First-principles data

Formula, Functional, Remark, Reaction energy (each species adsorbed separately) [eV]
SiH3Cl(ads) → SiH3(ads) + Cl(ads) on Ni-terminated δ-Ni2Si(100) (axes b < a < c), RPBE//rev-vdW-DF2, not checked against measurements, -0.43